Computed values

With DFT (r2SCAN), we obtain for an O atom (neighbours In at 2.13 Å (which has 5 O), Ga at 2.17 Å (5 O), In at 2.21 Å (5 O), In at 2.25 Å (6 O); 2.35 Å from the defect) at an O vacancy (charge +2; the missing O was bonded to 3 In and 1 Zn; nearest metals In at 2.2 Å, In at 2.4 Å, Zn at 2.5 Å, In at 2.5 Å and Zn at 3.1 Å) in am-InGaZnO₄ (remark: such values missed their lab check; a learned potential made the glass) a ¹⁷O quadrupolar coupling constant C_Q of 3.77 MHz and a quadrupole asymmetry parameter η of 0.53.